DFT results

The etch step (*Si)SiI3 + HF(g) → *SiH + SiI3F(g) (HF breaking the last Si-Si back bond) on Si(111) surface with each topmost Si atom bonded to one H atom (simulation box with 1.15 nm² in-plane area) was studied in transition-state theory on rev-vdW-DF2//r²SCAN+rVV10 (remark: r2SCAN+rVV10 missed its lab check on barriers; a lower path may exist), where its log10 of the rate of crossing the barrier in s⁻¹ (from the gas at 1 Torr, per free site, 25 °C) equals -23.6, its log10 of the rate of crossing the barrier in s⁻¹ (from the gas at 1 Torr, per free site, 250 °C) equals -12.3, its log10 of the rate of crossing the barrier in s⁻¹ (from the gas at 1 Torr, per free site, 600 °C) equals -6.1, its log10 of the rate constant of crossing the barrier in s⁻¹ (from the adsorbed state, 25 °C) equals -18.2 and its log10 of the rate constant of crossing the barrier in s⁻¹ (from the adsorbed state, 250 °C) equals -5.5. The etch step (*O)SiF3 + ClF3(g) → *OClF2 + SiF4(g) (ClF3 breaking the last Si-O back bond; once the site has reacted with 1 HF) on SiO$_2$(0001) (α-quartz, 9.7 geminal SiOH/nm²) (simulation box with 1.44 nm² in-plane area) was studied in transition-state theory on r²SCAN+rVV10 (remark: this method missed its lab check on barriers; a lower path may exist), where its log10 of the rate of crossing the barrier in s⁻¹ (from the gas at 1 Torr, per free site, 25 °C) equals -12.1, its log10 of the rate of crossing the barrier in s⁻¹ (from the gas at 1 Torr, per free site, 250 °C) equals -7.1, its log10 of the rate of crossing the barrier in s⁻¹ (from the gas at 1 Torr, per free site, 600 °C) equals -4.3, its log10 of the rate constant of crossing the barrier in s⁻¹ (from the adsorbed state, 25 °C) equals -8.8, its log10 of the rate constant of crossing the barrier in s⁻¹ (from the adsorbed state, 250 °C) equals -0.6 and its log10 of the rate constant of crossing the barrier in s⁻¹ (from the adsorbed state, 600 °C) equals 3.8. Within transition-state theory on RPBE//r²SCAN+rVV10, the etch step (*N)2(*NH)SiH + HF(g) → (*N)2SiHF···*NH2 (HF adding across the Si-N back bond (to *NH)) on β-Si$_3$N$_4$ (0001) slab, Si-H coverage 6.0 nm⁻² and NH coverage 6.0 nm⁻² (simulation box with 1.50 nm² in-plane area) (remark: r2SCAN+rVV10 missed its lab check on barriers) is found to have a log10 of the rate of crossing the barrier in s⁻¹ (from the gas at 1 Torr, per free site, 25 °C) of -16.2, a log10 of the rate of crossing the barrier in s⁻¹ (from the gas at 1 Torr, per free site, 250 °C) of -8.3 and a log10 of the rate of crossing the barrier in s⁻¹ (from the gas at 1 Torr, per free site, 600 °C) of -4.0. The reaction NH3(g) → NH2* + H* (dissociative adsorption; NH2 goes to the Ge adatom and H to the Ge rest atom) at an adatom and the nearest rest atom (bare Ge and bare Ge) on unpassivated Ge(111)-2×2 surface with germanium adatoms (slab model with a 1.66 nm² lateral cell) was studied in transition-state theory on HSE06-D3(BJ)//r²SCAN+rVV10 (remark: r2SCAN+rVV10 missed its lab check on barriers), where its log10 of the rate of crossing the barrier in s⁻¹ (from the gas at 1 Torr, per free site, 300 °C) equals -1.5, its log10 of the rate of crossing the barrier in s⁻¹ (from the gas at 1 Torr, per free site, 400 °C) equals -1.0, its log10 of the rate of crossing the barrier in s⁻¹ (from the gas at 1 Torr, per free site, 500 °C) equals -0.5, its log10 of the rate constant of crossing the barrier in s⁻¹ (from the adsorbed state, 300 °C) equals 4.7, its log10 of the rate constant of crossing the barrier in s⁻¹ (from the adsorbed state, 400 °C) equals 5.7 and its log10 of the rate constant of crossing the barrier in s⁻¹ (from the adsorbed state, 500 °C) equals 6.5.